- H-covered Si(001)-2×1, strained by −3.0% in its plane, neutral Sn atom on Si's site, 2.22 nm² cell: r2SCAN+rVV10 Hirshfeld charge of the Sn atom (in the sixth atomic layer) 0.09 e, Hirshfeld charge of the Sn atom (in the ninth atomic layer) 0.08 e